Crystal; Case; Functional; Remark; net Mo GPC at 100 °C [atoms/nm²]; net Mo GPC at 200 °C [atoms/nm²]; net Mo GPC at 300 °C [atoms/nm²]; net Mo GPC at 400 °C [atoms/nm²]
thermal ALD of Mo on Mo(110) from MoO2Br2, then AlH3(N(CH3)3); doses: 10 Pa for 2 s then 100 Pa for 10 s, with 5 s purges; a mean-field microkinetic model on rev-vdW-DF2 (worse than guessing on published processes); "this model missed its lab check; saturation is unsure, as dense layers rebuild the surface; the cycles deposit an excess of the co-reactant's metal, with solid Al2O3 favoured; the co-reactant alone keeps depositing its own metal"; 0.00; 0.00; 0.00; 0.00